- gaseous Ta(NEt)(NEtMe)3: PBE0-D3(BJ) shortest Ta–N bond distance between the central atom and a ligand 1.768 Å, maximum centre–ligand Ta–N bond distance 1.995 Å, central Ta atomic charge from intrinsic atomic orbitals 1.39 e, net Bader charge on the Ta center 2.55 e
- TaN in P-6m2, WC-type structure, under a constant hydrostatic pressure of 8 GPa, in shear on (0001) along [1-100], other stresses relaxed, stress and strain counted from the hydrostatic state: DFT-r2SCAN d_min(Ta–N) at peak stress (neighbor pairs of the unstrained lattice) 2.1 Å, largest separation of initially neighbouring tantalum and nitrogen atoms at the highest stress reached 2.53 Å